Computed values

ZrCuZn (space group P6̄2m) | r²SCAN | partial DOS of Zr 4d states at EF per eV and Zr atom: 1.46 | partial DOS of Cu 3d states at EF per eV and Cu atom: 0.16 | partial DOS of Zn 3d states at EF per eV and Zn atom: 0.014
Ba₃CdPtO₆ (space group R3̄c) | r2SCAN shifted to the HSE06 gap | ordinary index no at 589 nm (E ⊥ c): 2.15 | refractive index nc at 589 nm: 2.27